| Compound | System | Method | Remark | Result |
|---|---|---|---|---|
| clean W(110) surface | MoOCl4 adsorbed on a full inhibitor layer of trimethoxy(propyl)silane (bound by Si(nPr)(OMe)3 → SiC5H13O2* + CH2O* + ½ H2; 2.0 per nm²), less one molecule per cell,, surface cell area 1.48 nm², p = 10 Pa | transition-state theory on rev-vdW-DF2//r2SCAN+rVV10 | not checked against measurements; the reference layer relaxed to a lower form; with estimated vibrations | log10 of the equilibrium fractional coverage of the molecular (non-dissociated) precursor state at 400 °C, ignoring its reactions 0.0 |
| bare Ru(0001) | (cyclopentadienyl)tris(dimethylamido)hafnium adsorbed on a full inhibitor layer of C6H6 (bound by C6H6 → C6H6*; 2.5 per nm²), 1.57 nm² cell, gas at 10 Pa | transition-state theory on r2SCAN+rVV10 | not checked against measurements; with estimated vibrations | log10 of the equilibrium fractional coverage of the molecular (non-dissociated) precursor state at 250 °C, ignoring its reactions -8.2 |
| amorphous SiO2 surface bearing 4.1 OH groups per nm² | trimethylaluminium adsorbed on a full inhibitor layer of acetic acid (bound by AcOH + OH* → C2H3O2* + H2O; 3.4 per nm²), less one molecule per cell,, surface cell area 1.45 nm², p = 10 Pa | transition-state theory on HSE06-D3(BJ)//r2SCAN+rVV10 | not checked against measurements; one patch of a glass that a learned potential made; the slab has a lower form; with estimated vibrations | log10 of the equilibrium fractional coverage of the molecular (non-dissociated) precursor state at 250 °C, ignoring its reactions -4.1 |
| amorphous Si3N4 with 4.3 NH2 and 4.3 NH per nm² | tricarbonyl(trimethylenemethane)ruthenium adsorbed on a full inhibitor layer of benzotriazole (bound by benzotriazole + NH2* → C6H4N3* + NH3; 3.4 per nm²), less one molecule per cell,, 1.16 nm² cell, gas at 10 Pa | transition-state theory on HSE06-D3(BJ)//r2SCAN+rVV10 | not checked against measurements; one patch of a glass that a learned potential made; the slab has a lower form; with estimated vibrations | log10 of the equilibrium fractional coverage of the molecular (non-dissociated) precursor state at 250 °C, ignoring its reactions -7.3 |
| amorphous MoO3 with 4.1 OH per nm² (a model of molybdenum's native oxide) | MoCl5 adsorbed, 1.46 nm² cell, gas at 10 Pa | transition-state theory on r2SCAN+rVV10 | not checked against measurements; one patch of a glass that a learned potential made | log10 of the equilibrium fractional coverage of the molecular (non-dissociated) precursor state at 250 °C, ignoring its reactions -3.3 |
| clean Mo(110) surface | Mo(CO)6 adsorbed on a full inhibitor layer of trimethylamine (bound by NMe3 → C3H8N* + ½ H2; 3.3 per nm²), less one molecule per cell,, surface cell area 1.54 nm², p = 10 Pa | transition-state theory on rev-vdW-DF2//r2SCAN+rVV10 | not checked against measurements; with estimated vibrations | log10 of the equilibrium fractional coverage of the molecular (non-dissociated) precursor state at 250 °C, ignoring its reactions -10.1 |
| amorphous HfO2 surface bearing 6.7 OH groups per nm² | bis(ethylcyclopentadienyl)ruthenium adsorbed on a full inhibitor layer of (dimethylamino)trimethylsilane (bound by SiMe3(NMe2) + H* → SiC3H9* + C2H7N; 2.5 per nm²), less one molecule per cell,, surface cell area 1.19 nm², p = 10 Pa | transition-state theory on optB88-vdW//r2SCAN+rVV10 | not checked against measurements; one patch of a glass that a learned potential made; with estimated vibrations | log10 of the equilibrium fractional coverage of the molecular (non-dissociated) precursor state at 250 °C, ignoring its reactions -2.5 |
| clean Cu(111) surface | tetrakis(ethylmethylamido)hafnium adsorbed on a full inhibitor layer of butylphosphonic acid (bound by BuPO3H2 → PC4H10O3* + ½ H2; 5.4 per nm²), surface cell area 1.48 nm², p = 10 Pa | transition-state theory on r2SCAN+rVV10 | not checked against measurements; with estimated vibrations | log10 of the equilibrium fractional coverage of the molecular (non-dissociated) precursor state at 250 °C, ignoring its reactions -11.8 |
| amorphous Al2O3 with 7.2 OH per nm² | MoOCl4 adsorbed on a full inhibitor layer of bis(dimethylamino)dimethylsilane (bound by SiMe2(NMe2)2 + H* → SiC4H12N* + C2H7N; 1.8 per nm²), less one molecule per cell,, 1.11 nm² cell, gas at 10 Pa | transition-state theory on optB88-vdW//r2SCAN+rVV10 | not checked against measurements; one patch of a glass that a learned potential made; the slab has a lower form; with estimated vibrations | log10 of the equilibrium fractional coverage of the molecular (non-dissociated) precursor state at 400 °C, ignoring its reactions -6.0 |
| bare TiN(100) | tricarbonyl(trimethylenemethane)ruthenium adsorbed on a full inhibitor layer of HCOOH (bound by HCOOH → CHO2* + ½ H2; 5.6 per nm²), less one molecule per cell,, 1.78 nm² cell, gas at 10 Pa | transition-state theory on optB88-vdW//r2SCAN+rVV10 | not checked against measurements; with estimated vibrations | log10 of the equilibrium fractional coverage of the molecular (non-dissociated) precursor state at 250 °C, ignoring its reactions -4.6 |